ZrAl6 (C2/m, no. 12) by DFT (PBEsol) -> average Zr-site bond length (12 nearest neighbors) 2.918 Å
FeGe2 (P4/mmm), spins ferromagnetic by DFT (PBEsol) -> cell parameter a 2.814 Å, c lattice constant 5.347 Å, density ρ 7.890 g/cm³, mean NN distance 2.457 Å [experiment: FeGe2 (tetragonal, I4/mcm): density = 7.7 g/cm³]
NiAs-type NbS (P63/mmc), -0.75% uniaxial strain along [11-20] by rMGGAC -> electronic density of states near the Fermi level (within about 0.2 eV) 0.640 states/eV per atom, mean Fermi speed 5.698 10⁵ m/s
ScY2Ga2N5 (Imm2) by DFT (r2SCAN) -> softest optical mode frequency at q = 0 (negative if unstable) 53.86 cm-1